Simulation summary

| Compound | Symmetry | Method | ρ [g cm⁻³] | Energy relative to competing phases [meV/atom] | E$_{coh}$ per atom [eV atom⁻¹] |
|---|---|---|---|---|---|
| BaCd$_{2}$P$_{2}$ | P$\bar{3}$m1, trigonal | r2SCAN+rVV10 | 5.56 | -85 | 3.15 |